Simulation summary

Crystal	Space group	Case	Theory	Remark	Magnetic moment per atom [Bohr magnetons per atom]
ReMnSn2O6	No. 225	constrained to the Pb2MnReO6 lattice	r2SCAN-L	-	0.46
Sr2CoN2O8	C2/m	at 4 GPa	HLE16	-	0.23
Ni9Rh2Cr	No. 123	-	DFT-HSE06	-	1.16
Co2BaSi	No. 194	-	DFT-PBEsol	-	0.36
NiCoCaGe2	No. 119	(001) plane strained biaxially by -3%	DFT-HSE06	-	0.23
Ga2ZnIr2Co2Ni	No. 99	-	DFT-PBEsol	-	0.30
MoMn3	Cmcm	-	DFT-r2SCAN	-	0.72
AlMn	P4/mmm	+2.4% biaxial strain in the (001) plane	WC	not the ground state	0.00
Fe3Al2Si	P-3m1	+1% biaxial strain in the (0001) plane	TASK	doubtful	0.20
IrAg2SrF8	No. 10	constrained to the BaAg2IrF8 lattice	DFT-HSE06	-	0.08
V3CuO8	No. 12	(010) plane strained biaxially by -1%	DFT-r2SCAN	doubtful: the result may have an error that comes from the set-up or the analysis	0.17
ordered MnS0.75Se0.25	No. 156	-	DFT-PBEsol	-	2.45